Compound & Space group & System & Method & Formation energy [eV per atom] \\
\hline
OsGaAl2 & #136 & spin polarization neglected & DFT (PBE) & -0.38 \\
ErPdB4 & I4/mmm & - & DFT (r2SCAN) & -0.57 \\
Ba2Zn2Sb3As & I4mm & - & r2SCAN+rVV10 & -0.79 \\
Ni3Bi2S2 & #63 & spin polarization neglected & DFT (r2SCAN) & -0.30 \\
BiMnSe2Br & #12 & - & r2SCAN+rVV10 & -0.78 \\
Sr2Hf2Te5Se & Pmc21 & - & r2SCAN+rVV10 & -1.42 \\
CaMo2O4 & #227 & - & r2SCAN+U & -2.35 \\
CsAg2Sc3Te6 & #12 & - & HSEsol & -1.16 \\
NaFeN2 & #122 & - & DFT (r2SCAN) & -0.01 \\
LiTmF4 & #11 & - & DFT (r2SCAN) & -4.05 \\
K4TlI5 & #12 & - & DFT (PBE) & -1.34 \\
NaCaAs & F-43m & - & hybrid DFT (HSE06) & -0.95 \\
Pu2C3-type Y2C3 & - & - & DFT (r2SCAN) & -0.39 \\
Li2Pt3S4 & #14 & - & r2SCAN+rVV10 & -0.82 \\
Na2Pd2In & #15 & spin polarization neglected & DFT (r2SCAN) & -0.27 \\
RbCr(SeO4)2 & #147 & - & DFT (r2SCAN) & -1.31 \\